| formula | space group | system | theory | computed widest band gap in the vicinity of the Fermi level [eV] | computed E_LUMO − E_HOMO [eV] | experimental value |
|---|---|---|---|---|---|---|
| Cu2InGaO4 | P-3m1 | neutral O vacancy (next to 1 Cu and 3 Ga), 32-atom cell | HSE06 hybrid DFT | 1.713 | 1.713 | - |
| chalcopyrite silver aluminum disulfide | - | - | HSE06 hybrid DFT | 3.178 | 3.178 | band gap 3.13 eV (chalcopyrite) |
| Zn4SSeTe2 | R3m | - | HSE06 hybrid DFT | 1.398 | 1.398 | - |
| Al6P5Sb | P3m1 | zinc-for-aluminum substitution (ZnAl) (site 5 of 6), 16.7% Zn doping | TASK | 0.960 | 0.000 | - |